Computed values

## EuMoO4 [I41/a], (001) surface, 11.5 Å film
r²SCAN results
E_vac − E_CBM: 3.72 eV

## Ag4Cu(110) surface [P4/mmm, #123], 4.0 Å thick
EAM (force field) results
surface formation energy: 1.00 J/m2

## B2 RuSi, W-on-Si substitution (WSi), 1 out of 16
SevenNet-l3i5 (machine-learned potential) results
energy of substitution: 2.03 eV

## ScIrCoIn [F-43m]
PET-OMat-S (machine-learned potential) results
remark: without LO-TO splitting
highest-frequency Γ mode without LO–TO splitting: 240 cm-1

## Ba2HgAsSb [P-1, #2], neutral missing Ba atom (VBa) (3-fold site), 30-atom supercell, elemental reference states
GGA-PBEsol results
formation energy E_f: 4.36 eV

## TaPd5Zn4(110) surface [P4/mmm, #123], 6.0 Å thick
HSE results
remark: doubtful: it includes the strain energy of another functional's geometry
surface formation energy: 1.56 J/m2

## Cs2TeCl4I2(101) surface [I4/mmm, #139], 18.8 Å thick
r²SCAN results
surface formation energy: 0.06 J/m2

## Sc2PBi(11-20) surface [P6_3/mmc, #194], 7.6 Å thick
PET-OMat-S (machine-learned potential) results
surface formation energy: 1.02 J/m2

## Mg3Y3Zn2Al [P31m, #157], neutral antisite Al on the Mg sublattice (AlMg), 27-atom simulation cell
MS0 results
DOS within ~0.4 eV of EF: 0.576 states/eV per atom

## Sc3Rh [Pnma]
GGA-PBEsol results
DOS within ~0.4 eV of EF: 1.047 states/eV per atom

## Y5Rh2Pd [Fmmm], neutral Rh interstitial, 32-atom cell, from the pure elements
r²SCAN results
formation energy E_f: -0.54 eV

## Mg2Co3CuO8 [R3m], Rh substituting for Co, 1 in 6
vdW-DF-C09 results
total magnetization of the cell: 3.997 Bohr magnetons
largest atomic spin magnetic moment: 0.407 Bohr magnetons

## Cr4VTe8 [P-3m1, #164], Cd-on-Cr substitution (Cd_Cr) (8-fold site), 1 out of 8
N12 results
DOS within ~0.4 eV of EF: 0.610 states/eV per atom
spin polarization ratio near the Fermi energy: 51.06 %
total magnetization of the cell: 22.39 Bohr magnetons
largest atomic spin magnetic moment: 2.752 Bohr magnetons

## BaAg2SnS2Se2 [C2, #5], P-on-Se substitution (PSe), 1 out of 8
r²SCAN+SOC results
remark: doubtful: it includes the strain energy of another functional's geometry
energy of substitution: 1.67 eV

## LaBi2Sb2(100) surface [Cmcm, #63], 9.0 Å thick
DFT-LDA results
remark: doubtful: it includes the strain energy of another functional's geometry
surface formation energy: 0.70 J/m2

## HfNi2Si2 [P4/nmm], (100) surface, 3.7 Å film
vdW-DF2 results
remark: doubtful: it includes the strain energy of another functional's geometry
surface formation energy: 1.33 J/m2

## Ti8C4N3O [R-3m], neutral Ti vacancy (next to 3 C, 2 N and 1 O), 32-atom cell
DFT-LDA results
DOS within ~0.4 eV of EF: 0.287 states/eV per atom

## CuPS [Pnma], Te substituting for P, 1 in 8
HSE results
energy of substitution: 1.58 eV

## K2NiO2, (110)-oriented slab, ≈11 Å thick, Ni → Fe substitution at the outermost Ni sites
HSE results
remark: doubtful: differences from other cells or methods may come from unequal k-meshes, smearings or other settings
largest atomic spin magnetic moment: 3.148 Bohr magnetons

## AlBNP [P3m1], (11-20) surface, 7.9 Å film
HSE results
calculated VBM–CBM gap: 2.60 eV

## ordered ZnS0.5Te0.5(11-20) surface [R3m, #160], 6.1 Å thick
SCAN results
valence band maximum below the vacuum level: 5.74 eV

## ordered Ba0.5Ca1.5Ge [Pmc2_1, #26]
SevenNet-l3i5 (machine-learned potential) results
lowest ω_opt(Γ) (< 0 if imaginary): 50.11 cm-1

## Au4In3Sb3 [P3m1, #156], neutral missing Au atom (VAu) (site 4 of 4), 30-atom simulation cell
r²SCAN results
mean radial displacement of the defect's first coordination shell (positive outward): -0.159 Å
maximum host-atom displacement Δr_max: 0.315 Å

## ordered GaAs0.25Sb0.75 [P-4m2, #115], Al-on-Ga substitution (AlGa) (next to 2 As and 2 Sb), 1 out of 16
HSE results
calculated largest Eg near the Fermi energy: 0.737 eV
calculated energy of the lowest unoccupied state relative to the highest occupied state: 0.737 eV
experiment: undoped GaAs0.25Sb0.75 (alloy, F-43m): band gap 0.68 eV (polycrystal, 300 K, optical)

## La3Zn2Al [P4/mmm], (110) surface, 10.4 Å film
r²SCAN results
WF: 2.90 eV

## BaIrCu(100) surface [C2/m, #12], 5.3 Å thick
GGA-PBEsol results
WF: 2.43 eV

## Cs2MgCdSbAs [I2_12_12_1, #24]
mBEEF results
heat of formation: -0.59 eV per atom

## Sc4PtZn2Ga [R-3m, #166], Ti-on-Sc substitution (TiSc) (8-fold site), 1 out of 16
GGA-PBEsol results
energy of substitution: 0.63 eV

## Ir7In [Fm-3m, #225], neutral antisite Ir on the In sublattice (IrIn), In-rich case, periodic cell with 32 atoms
r²SCAN results
remark: doubtful
formation energy E_f: -0.02 eV

## Ti4Mo4C3N5 [P3m1, #156], B-on-N substitution (BN) (site 3 of 5), dopant: B, 6.67%
MS1 results
DOS within ~0.4 eV of EF: 0.489 states/eV per atom

## Sn2PtS3Se3 [P3m1, #156], Ge-on-Sn substitution (GeSn) (site 2 of 2), 1 out of 8
DD-RSH-CAM results
calculated largest Eg near the Fermi energy: 0.640 eV
calculated energy of the lowest unoccupied state relative to the highest occupied state: 0.640 eV

## CdHg3Se4 [I-42m], I substituting for Se, 1 in 16
r²SCAN results
unit cell dimension a: 6.246 Å
lattice constant c: 12.40 Å
mean dopant–neighbour distance over the 4 closest atoms: 3.095 Å
change in average atomic volume: 2.693 %